| Crystal | Space group | Functional | Real relative permittivity (n² − k²) at 633 nm | Imaginary part of the relative permittivity at 633 nm |
|---|---|---|---|---|
| WPt6In | P4/mmm | r2SCAN | 12 | 39 |
| La2SnO2 | I4/mmm | r2SCAN | 2.9 | 0.43 |
| GdInRh | P-62m, #189 | r2SCAN | 2.0 | 18 |
| IrMgSn | Pnma, #62 | r2SCAN | 0.57 | 15 |
| Ba2Rh5Si4 | Fmmm, #69 | r2SCAN | 0.58 | 12 |
| AuCu3Ge4Sr2 | P-4m2, #115 | r2SCAN | -8.7 | 8.5 |
| trimolybdenum heptaantimonide | Im-3m, #229 | r2SCAN | 29 | 18 |
| Mo6W5Zr | Immm, #71 | r2SCAN | -1.9 | 24 |